Computed values

Within HSE06, an YF3(0001) slab [P-3c1, No. 165] (10.4 Å thin film) is found to have a mean distance to the nearest neighbour of 2.280 Å, a distance between the film's outermost nuclei of 9.192 Å and a shortest distance between two atoms of 2.224 Å.
Within r2SCAN, Co4Pd3Pt2Ni4 [Cm] is found to have a net moment of 0.98 μB per atom.
a K2NbCl2Br4(001) slab [C2/m, No. 12] (17.7 Å thin film) was studied in r2SCAN (remark: doubtful: the cell may not be fully relaxed), where its surface energy equals 0.09 J/m².
Within rev-vdW-DF2, B2 PdAl [Pm-3m] is found to have a density of states within about 0.4 eV of the Fermi level of 0.336 states/eV per atom.
Substitutional silicon on the germanium site (next to 6 Co and 3 Ti) in TiCoGe [P31m, No. 157] (sublattice concentration 1/9) was studied in PBEsol, where its lattice constant a equals 6.080 Å, its lattice constant c equals 3.704 Å, its mean distance from the doped site to its 9 nearest neighbours equals 2.406 Å and its change in volume per atom equals -0.602 %.
Within PBEsol, LaZnSi [P-6m2] is found to have a density of states within about 0.4 eV of the Fermi level of 0.665 states/eV per atom.
Within PBEsol+DMFT, Mo2CrRuN4 [P-3m1] is found to have a largest lasting moment of a d shell in the paramagnet of 0.988 μB and a largest instantaneous moment of a d shell of 2.128 μB.
A neutral missing tantalum atom (next to 4 Fe, 4 Nb and 6 Ta) in Ta3Nb2Fe [Cmmm, No. 65] (calculated in a cell of 24 atoms) was studied in PBEsol+DMFT, where its largest lasting moment of a d shell in the paramagnet equals 0.642 μB and its largest instantaneous moment of a d shell equals 1.953 μB.
Within r2SCAN, neutral platinum on the nickel site (next to 4 Co and 8 Ni) in CoPtNi6 [P4/mmm, No. 123] (32-atom host supercell, chemical potentials taken from the elemental phases) (remark: doubtful: it includes the strain energy of another functional's geometry) is found to have a defect formation energy of -0.05 eV.
Within HISS, a HfZr3CN3(110) slab [P4mm, No. 99] (6.9 Å thin film) is found to have a density of states within about 0.2 eV of the Fermi level of 0.179 states/eV per atom.
Within vdW-DF3-opt2, a Pt4AuCu(110) slab [P4/mmm, No. 123] (9.8 Å thin film) (remark: doubtful: it includes the strain energy of another functional's geometry) is found to have a surface energy of 2.04 J/m².
CdAg5Al10 [Cm, No. 8] (small pair separation) was studied in r2SCAN, where its shortest distance between the two Cd atoms equals 2.971 Å.
Within HISS, a KZnP(11-20) slab [P63/mmc, No. 194] (8.1 Å thin film) is found to have a calculated band gap of 2.31 eV.
an YNi4GaAl2(10-10) slab [R-3m, No. 166] (3.5 Å thin film) was studied in r2SCAN, where its surface energy equals 1.85 J/m².
Substitutional scandium on the titanium site in rocksalt TiN (doped with 12.5% scandium) was studied in r2SCAN, where its lattice constant a equals 4.270 Å, its mean distance from the doped site to its 6 nearest neighbours equals 2.171 Å and its change in volume per atom equals 2.143 %.
Within HSE06, a Ni4Al(100) slab [Imma, No. 74] (7.6 Å thin film) is found to have a density of states within about 0.2 eV of the Fermi level of 0.216 states/eV per atom, a spin polarisation near the Fermi level of 20.73 % and a largest spin moment on one atom of 0.978 μB.
A neutral missing beryllium atom in SrBeAsH [P4/nmm, No. 129] (32-atom host supercell, chemical potentials taken from the elemental phases) was studied in PBEsol (remark: doubtful), where its defect formation energy equals 1.58 eV.
The (010) surface of SnGeBi2Se5 [Cm] (5.8 Å film) was studied in HSE06, where its electron affinity equals 3.32 eV.
Substitutional molybdenum on the gallium site (site 2 of 2) in CaGa4O7 [C2/c, No. 15] (sublattice concentration 1/16) was studied in r2SCAN+rVV10, where its calculated widest gap near the Fermi level equals 2.818 eV and its calculated gap between filled and empty levels equals 0.086 eV.
TaPt3Se8 [P-3m1, No. 164] was studied in HSE06+D3(BJ), where its density of states within about 0.4 eV of the Fermi level equals 0.157 states/eV per atom.
NbMo3WAl [Cm, No. 8] was studied in HSE12s, where its volume equals 15.8 Å³ per atom.
Within r2SCAN+D3(BJ), a neutral missing gallium atom (site 3 of 8) in Ga8TeSe5S2 [P1, No. 1] (calculated in a cell of 32 atoms) is found to have a mean outward shift of the defect site's first shell of neighbours of -0.228 Å and a largest shift of a host atom of 1.354 Å.
Substitutional gold on the palladium site in CaMgPd2Si2 [P-3m1, No. 164] (sublattice concentration 1/18) was studied in optB86b-vdW (remark: doubtful: it includes the strain energy of another functional's geometry), where its substitution energy equals 0.47 eV.
Within WC, substitutional oxygen on the fluorine site (6-fold site) in Cs2NaAuF6 [I4/mmm, No. 139] (sublattice concentration 1/18) is found to have a net spin moment of the cell of 1 μB and a largest spin moment on one atom of 0.702 μB.